Calculated properties

1. rutile SnO2 (P42/mnm), Ga on Sn's site next to interstitial H, charge +1, spin 1/2, about C1 symmetry, nucleus: Sn with 6 O at 2.03 to 2.22 Å, 4.9 Å from the atom with the most spin: hybrid DFT (HSE06) net spin on the atom (in its Voronoi cell) 0.000 electrons
2. monoclinic HfO2, Nb_{Hf}–Lu_{Hf} pair, charge +1, spin 1/2, about C1 symmetry, nucleus: Hf with 7 O at 2.06 to 2.18 Å, 2.16 Å from the atom with the most spin: r2SCAN on HSE06 geometries net spin on the atom (in its Voronoi cell) -0.014 electrons
3. A-La2O3, Sr_{La}–Si_{La} pair, charge +1, spin 1/2, about C1 symmetry, nucleus: La with 7 O at 2.33 to 2.69 Å, 2.61 Å from the atom with the most spin: r2SCAN on HSE06 geometries (remark: a lower, rearranged state exists) net spin on the atom (in its Voronoi cell) 0.013 electrons
4. 4H-SiC, Os_{Si} defect, 4H polytype, charge +1, spin 1/2, on the quasi-cubic site of Si, about Cs symmetry, nucleus: Os with 4 C at 1.95 to 1.98 Å, part of the defect and with the most spin: r2SCAN on HSE06 geometries net spin on the atom (in its Voronoi cell) 0.609 electrons
5. Si, S_{Si}–Pt_{Si} pair, charge 0, spin 1, about C3v symmetry, nucleus: Pt with 3 Si at 2.32 to 2.33 Å and 1 S at 2.42 Å, part of the defect and with the most spin: PBEsol on HSE06 geometries (remark: the ground state is unsure; a mean over unlike nuclei or directions; not a gapped ground state in this method; sensitive to the k-mesh) net spin on the atom (in its Voronoi cell) 0.232 electrons
6. alpha-Al2O3, La_{Al}–Cl_{O} pair, charge 0, spin 1/2, about C1 symmetry, nucleus: Al with 5 O at 1.79 to 1.95 Å and 1 Cl at 2.25 Å, 3.4 Å from the atom with the most spin: r2SCAN on HSE06 geometries (remark: this charge is never the stable one) net spin on the atom (in its Voronoi cell) 0.013 electrons
7. monoclinic ZrO2 (P21/c), Cl on O's site next to Si on Zr's site, charge 0, spin 1/2, on the O site with 3 Zr at a mean 2.09 Å, about C1 symmetry, nucleus: Zr with 6 O at 2.11 to 2.30 Å and 1 Cl at 2.54 Å, with the most spin: PBEsol on HSE06 geometries (remark: this charge is never the stable one) net spin on the atom (in its Voronoi cell) 0.262 electrons
8. GaAs, S_{As}–O_{As} pair, charge +1, spin 1/2, about Cs symmetry, nucleus: Ga with 2 As at 2.48 Å and 1 S at 2.50 Å, with the most spin: DD-PBE0 on HSE06 geometries (remark: this charge is never the stable one) net spin on the atom (in its Voronoi cell) 0.386 electrons
9. low quartz (SiO2), Cu_{i}–Mg_{Si} pair, charge +2, spin 3/2, about C1 symmetry, nucleus: Si with 4 O at 1.59 to 1.68 Å, 1.68 Å from the atom with the most spin: PBEsol on HSE06 geometries net spin on the atom (in its Voronoi cell) -0.012 electrons
10. beta-Si3N4, Tc_{Si} defect, charge +2, spin 1/2, about Cs symmetry, nucleus: Si with 4 N at 1.71 to 1.78 Å, 3.05 Å from the atom with the most spin: PBEsol on HSE06 geometries net spin on the atom (in its Voronoi cell) 0.011 electrons
11. HfZrO4 (Pc), S on O's site, polar orthorhombic phase, Hf and Zr in alternate (001) planes, charge +3, spin 1/2, on the O site with 2 Hf and 1 Zr at a mean 2.11 Å, about C1 symmetry, nucleus: Hf with 6 O at 1.97 to 2.31 Å and 1 S at 2.51 Å, 2.51 Å from the atom with the most spin: r2SCAN on HSE06 geometries (remark: this charge is never the stable one) net spin on the atom (in its Voronoi cell) 0.091 electrons
12. Ge, H_{i}–V_{Ge} pair, at the measured lattice, charge 0, spin 1/2, about Cs symmetry, nucleus: Ge with 3 Ge at 2.46 to 2.55 Å and 1 H at 2.72 Å, 3.57 Å from the atom with the most spin, mean of 2 alike: r2SCAN on HSE06 geometries (remark: probably depends on the cell's size; sensitive to the k-mesh) net spin on the atom (in its Voronoi cell) 0.041 electrons
13. GaP, Hf_{Ga} defect, charge 0, spin 1/2, about D2 symmetry, nucleus: Ga with 4 P at 2.35 to 2.36 Å, 3.9 Å from the atom with the most spin, mean of 4 alike, the lower in isotropic coupling's size of 2 such: PBEsol on HSE06 geometries net spin on the atom (in its Voronoi cell) 0.005 electrons
14. InP, V_{P}–Sn_{In} pair, charge +1, spin 1/2, about Cs symmetry, nucleus: In with 3 P at 2.55 to 2.58 Å, with the most spin, mean of 2 alike: PBEsol on HSE06 geometries (remark: this charge is never the stable one) net spin on the atom (in its Voronoi cell) 0.149 electrons
15. AlN, Ti_{Al}–Sc_{Al} pair, charge 0, spin 1/2, about Cs symmetry, nucleus: Al with 4 N at 1.88 to 1.91 Å, 3.02 Å from the atom with the most spin: PBEsol on HSE06 geometries net spin on the atom (in its Voronoi cell) 0.010 electrons
16. zincblende SiGe, V_{Si}–Sn_{Ge} pair, an ordered alloy, charge -1, spin 1/2, about Cs symmetry, nucleus: Si with 4 Ge at 2.39 to 2.41 Å, 2.41 Å from the atom with the most spin, mean of 2 alike: DD-PBE0 on HSE06 geometries (remark: sensitive to the k-mesh) net spin on the atom (in its Voronoi cell) 0.033 electrons
17. GaN, F_{i}–Al_{Ga} pair, charge 0, spin 1/2, about Cs symmetry, nucleus: F with 1 Al at 1.72 Å, part of the defect, 2.1 Å from the atom with the most spin: hybrid DFT (HSE06) (remark: this charge is never the stable one) net spin on the atom (in its Voronoi cell) 0.077 electrons, net s spin on the atom (in its PAW sphere) 0.004 electrons, net p spin on the atom (in its PAW sphere) 0.067 electrons